Simulation summary

Calculations on Pb1 Ra1 Se2 (space group No. 166) with r²SCANh yield a calculated Eg (direct) of 2.37 eV, a crystallographic density Dx of 7.11 g/cm³ and an energy relative to competing phases of 37 meV per atom.